First-principles data

BaInLiSb$_2$ [I$\bar{4}$m2, #119] by PBEsol -> calculated bandgap energy 0.00 eV
Au2ZnGa2 [P-3m1], on the lattice of Pt2ZnGa2 by r2SCAN -> calculated bandgap energy 0.00 eV
Ga$_2$MgNi$_2$Y [P$\bar{3}$m1, #164] by HSE06 -> calculated bandgap energy 0.00 eV
Ba2SrSO6 [Fm-3m], at 3 GPa by HSE06 -> calculated bandgap energy 5.65 eV
In$_2$NiSc$_3$ [P4/mmm, #123] by PBEsol+SOC -> calculated bandgap energy 0.00 eV
ordered In$_{0.6}$Al$_{0.4}$As$_{0.6}$P$_{0.4}$ [R3m, #160] by HSE06 -> calculated bandgap energy 1.30 eV
Ge$_7$Pb [I$\bar{4}$2m, #121] by HSE06 -> calculated bandgap energy 0.00 eV
ilmenite NiO$_3$Ti [R$\bar{3}$, #148], under uniaxial strain of -1% in the [0001] direction by B3LYP (remark: not the ground state; doubtful: the step to a band edge, which was taken from another method's bands, may not hold here) -> calculated bandgap energy 4.16 eV